w-AlN, Co(Al) center, charge 0, spin 2, about Cs symmetry, nucleus: N with 3 Al at 1.88 Å and 1 Co at 1.96 Å, 1.96 Å from the atom with the most spin by HSE06 → isotropic part of the nitrogen-14 hyperfine tensor 5.96 MHz, dipolar hyperfine coupling T of ¹⁴N (A∥ = A_iso + 2T) 1.57 MHz, CQ(¹⁴N) 0.76 MHz, asymmetry parameter of the electric-field-gradient (EFG) tensor 0.52, local spin population from Voronoi analysis 0.185 electrons, l = 0 projected spin population in the atom's PAW sphere 0.010 electrons
alpha-GaN, Li(Ga)–Ca(Ga), charge -2, spin 1/2, about Cs symmetry, nucleus: N with 3 Ga at 1.88 to 1.89 Å and 1 Li at 2.00 Å, 3.11 Å from the atom with the most spin, mean of 2 alike by r2SCAN on HSE06 geometries (remark: in a test radical the isotropic part was over 25% off the all-electron value) → isotropic part of the nitrogen-14 hyperfine tensor 3.45 MHz, dipolar hyperfine coupling T of ¹⁴N (A∥ = A_iso + 2T) 1.65 MHz